DFT results

bare MgO(100), ordered monolayer of the amine C6H7N (R-NH2 → RNH2*, R = phenyl)
functional: optB88-vdW on rev-vdW-DF2 geometries
remark: not checked against measurements; a small difference, which magnifies errors; at one density or more, not every molecule is bonded to the surface
incremental reaction energy per added molecule (3.79 → 4.55 nm⁻², negative if exothermic): -0.9 eV